Formula  Case  Theory  Remark  Result
O segregated to the coincidence interface between Mo(110) and Si-terminated 3C-SiC(111)  one solute atom per 0.84 nm², matched at 6:5 surface cells, rotated by 19.5°, SiC strained by 2.3% and 0.2%  RPBE  the same calculation in r2SCAN missed its lab check; an idealized interface, with no sites tried inside the SiC; includes a transfer of charge that parted faces wouldn't have  Rice-Wang change in the work of separation per solute atom (negative if embrittling) (solute on the SiC fracture surface) -1.68 eV
am-In2O3  O atom (bonded to 3 In; 2.83 Å from the defect) (the lower in coupling of 2 such) at interstitial H (charge +1; as a hydroxyl; nearest metals In at 2.7 Å, In at 2.8 Å, In at 3.1 Å, In at 3.2 Å and In at 3.2 Å)  HSE06 on r²SCAN geometries  such values missed their lab check; a learned potential made the glass; includes a lasting rearrangement of the glass; the sign means little, as η is near 1  quadrupole coupling C_Q of ¹⁷O 5.66 MHz
interstitial H in amorphous InGaZnO4 of low density (5.24 g/cm³)  charge +1, as a hydroxyl whose O is bonded to Zn at 1.96 Å, In at 2.13 Å, with the next O 2.39 Å from H  r2SCAN  a learned potential made the glass; this method's wavenumbers just missed their lab check  harmonic O-H stretch wavenumber 3762 cm-1; O-H bond length 0.966 Å; Bader charge of H 0.60 e
interface model of orthorhombic Hf0.5Zr0.5O2(100) on a-SiO2  Si atom (bonded to 4 O at 1.58 to 1.61 Å; 5.9 Å into the amorphous SiO2 from the interface) in a stack  r²SCAN ΔSCF on HSE06 geometries  atoms' shifts narrowly missed their lab check; one small model of the interface; the alloy is an ordered stand-in; the frozen core made Si's shifts 12% too large in test molecules  core-level Si 2p binding-energy shift (relative to the mean line inside the amorphous SiO2) 0.02 eV